TaAu [P4/nmm], 4 + 4 superlattice | DFT-PBEsol | electronic density of states near the Fermi level (within about 0.4 eV): 0.587 states/eV per atom
monoclinic BaCa3Zn4Ge4 [#12], uniaxial [001] strain of -0.8% | DFT-PBEsol | electronic density of states near the Fermi level (within about 0.4 eV): 0.258 states/eV per atom | strain energy per atom: 0.533 meV atom⁻¹ | longitudinal stress in uniaxial tension (+) or compression (−): -0.999 GPa
orthorhombic Ti2MoNi [#65] | HISS | electronic density of states near the Fermi level (within about 0.4 eV): 0.565 states/eV per atom
FeI4 [Cmmm] | SCAN+rVV10 | electronic density of states near the Fermi level (within about 0.4 eV): 0.909 states/eV per atom | max. atomic spin moment m_s: 3.467 Bohr magnetons
orthorhombic SrCu3Ag2 [#44] | r²SCAN+SOC | electronic density of states near the Fermi level (within about 0.4 eV): 0.384 states/eV per atom | alloy formation enthalpy from the F-43m parent compounds SrAg5 and SrCu5: 60.66 meV atom⁻¹
θ-Al2Cu [#140] | LDA (VWN) | electronic density of states near the Fermi level (within about 0.4 eV): 0.341 states/eV per atom
tetragonal Ti4NbMo3N4 [#107] | DFT (r2SCAN) | electronic density of states near the Fermi level (within about 0.4 eV): 0.521 states/eV per atom | highest phonon frequency at q = 0 for the cell used in the calculation: 648.1 cm⁻¹
MoSe2 [Pa-3] | HISS | electronic density of states near the Fermi level (within about 0.4 eV): 0.022 states/eV per atom | spin polarisation of the electronic states near the Fermi level: -29.88 % | max. atomic spin moment m_s: 2.312 Bohr magnetons
hexagonal ZnTe [#194] | HSE12 | electronic density of states near the Fermi level (within about 0.4 eV): 0.243 states/eV per atom
HfTi2N2 [C2/m] | DFT (r2SCAN) | electronic density of states near the Fermi level (within about 0.4 eV): 0.380 states/eV per atom
monoclinic Ga2AlNAs2 [#8] | PBEsol+D3(BJ) | electronic density of states near the Fermi level (within about 0.4 eV): 0.043 states/eV per atom
Ti3ZnAlIn [I4/mmm] | DFT (r2SCAN) | electronic density of states near the Fermi level (within about 0.4 eV): 0.845 states/eV per atom | highest phonon frequency at q = 0 for the cell used in the calculation: 293.7 cm⁻¹ | alloy formation enthalpy from the P4/mmm parent compounds Ti3ZnAl2 and Ti3ZnIn2: 13.04 meV atom⁻¹
rhombohedral VNb5N6 [#155] | SCAN | electronic density of states near the Fermi level (within about 0.4 eV): 0.151 states/eV per atom
PdCd2Ga [Fmmm] | DFT-PBEsol | electronic density of states near the Fermi level (within about 0.4 eV): 0.324 states/eV per atom | highest phonon frequency at q = 0 for the cell used in the calculation: 192.3 cm⁻¹
Ca3Fe2CuO6 [C2/m] | DFT (r2SCAN) | electronic density of states near the Fermi level (within about 0.4 eV): 0.105 states/eV per atom | spin polarisation of the electronic states near the Fermi level: 26.32 % | highest phonon frequency at q = 0 for the cell used in the calculation: 593.1 cm⁻¹ | max. atomic spin moment m_s: 3.191 Bohr magnetons | alloy formation enthalpy from the P4/mmm parent compounds CaCuO2 and CaFeO2: -38.73 meV atom⁻¹
orthorhombic Ba2Rh2Si5Ge [#38] | BEEF-vdW | electronic density of states near the Fermi level (within about 0.4 eV): 0.418 states/eV per atom | alloy formation enthalpy from the I4mm parent compounds BaRhGe3 and BaRhSi3: -5.023 meV atom⁻¹